DFT results

PBE0 run on Pb2Cd3HgSe2Te4 in Cm (remark: doubtful: it includes the strain energy of another functional's geometry) finished: mixing enthalpy with respect to Cm PbCd2SeTe2 and Cm PbHg2SeTe2 = -2.597 meV/atom